Crystal, Space group, Method, Remark, Net moment [μB per atom]
ordered ZnTe0.5Se0.5, R3m, r2SCAN+rVV10, -, 0.0
Pd4Zn, R-3m, r2SCAN, the magnetic order is undecided, 0.0
Mn4Al11, P-1, r2SCAN, -, 0.1
BiSc6Te5, C2/m, r2SCAN+rVV10, -, 0.0